DFT results

| Formula | System | Theory | Remark | Barrier to permeation (highest point of the easiest path through the glass, relative to the free gas) [eV] | Barrier to diffusion (highest point of the easiest path through the glass, relative to the lowest site) [eV] |
|---|---|---|---|---|---|
| amorphous SiO2 of ordinary density, built by bond switching | one CO molecule, at one cell's bottleneck, in a ring of 7 Si and 7 O atoms, centred 2.36 Å from the nearest atom of the undisturbed glass, closest contact C to O 2.57 Å | r²SCAN on r²SCAN+rVV10 geometries | not checked against measurements; the glass is a bond-switching model | 0.65 | 0.71 |